DFT results

Compound  Space group  Case  experiment  Functional  Remark  ε(0)
BaSrCl4  P4/nmm  2 + 2 superlattice  -  DFT (PBEsol)  -  8
chalcopyrite CuBSe2  I-42d  +0.5% biaxial strain in the (001) plane  -  DFT (PBEsol)  -  11
Cd2Zn3Se4Te  Imm2  on the lattice of Mg2Zn3Se4Te  -  DFT (PBEsol)  doubtful  11
cubic Sr2AuP  Fm-3m  -  -  DFT-LDA  doubtful  43
Li2ZnSnSe2Te2  C2  -  -  DFT (PBEsol)  doubtful  11
orthorhombic BaYCuSe3  Cmcm  -3% equibiaxial strain in (001)  -  DFT (PBEsol)  doubtful  16
triclinic Rb2In2SiGe3O12  P1  -  -  DFT (r2SCAN)  -  8
orthorhombic BeZnTe2  Pmn2_1  +2.4% [001] uniaxial strain, lateral dimensions fixed  -  DFT (PBEsol)  -  10
cubic Sr2AlAsO6  Fm-3m  under uniaxial strain of -1% in the [111] direction  -  r²SCAN+D3(BJ)-ATM  -  16
monoclinic MgSbSe2I  C2/m  under uniaxial strain of +1.6% in the [100] direction  -  DFT (r2SCAN)  -  22
orthorhombic Lu2InGaN4  Amm2  -  -  r²SCAN+D3(BJ)-ATM  -  11
rhombohedral ZnHfO3  R-3  -  -  DFT (PBEsol)  -  21
LuAlWO6  P312  -  -  DFT (r2SCAN)  -  23
Ba2CaPbS4  P2/m  -  -  DFT (PBEsol)  -  19
anticotunnite Li2O  -  -  Li2O (Fm-3m): static permittivity 6 (at 7-15 GHz, before irradiation, microwave cavity perturbation)  DFT (r2SCAN)  -  13
cubic CsTaF6  Fm-3m  -  -  DFT (PBEsol)  -  4
rhombohedral Ba2CdTeO6  R-3  +1.2% equibiaxial strain in (0001)  -  r²SCAN+D3(BJ)-ATM  -  17
orthorhombic BaSeI  Immm  using the BaTeI cell parameters  -  DFT (r2SCAN)  -  8
Ba4Se3Te  I4/mmm  +0.5% uniaxial strain along [110]  -  DFT (r2SCAN)  -  13
3R-ScCuO2  -  under uniaxial strain of -1.6% in the [1-100] direction  -  DFT (r2SCAN)  -  12
AlGa3Te6  P1  -  -  DFT (PBEsol)  doubtful  14
tetragonal Ca4PbTe5  I4/mmm  -  -  DFT (r2SCAN)  -  26
Cu2GaScS4  I-42m  -  -  DFT (PBEsol)  doubtful  11
monoclinic Mg2BN2Br  C2/c  at a pressure of 4 GPa  -  DFT (PBEsol)  -  10